First-principles data

Rh2GeSb (Pmc21) by DFT-PBEsol → density of states N(E) averaged over approximately EF ± 0.2 eV 0.180 states/eV per atom, Voigt–Reuss–Hill shear modulus 75.10 GPa, VRH Young's modulus 195.2 GPa, νH 0.299, vL (polycrystal) 5.135 km s⁻¹, isotropic aggregate VS 2.748 km s⁻¹
MgZn2S3 (R3m, No. 160), on the lattice of CdZn2S3 by r2SCAN50 → theoretical Eg^dir 6.223 eV
NbP2 (C2/m, No. 12), -0.5% biaxial strain in the (001) plane by SCAN+rVV10 → atomic volume 15.8 Å3/atom
Au2AsPSe8 (C2, No. 5) by DFT-r2SCAN → atomic volume 27.6 Å3/atom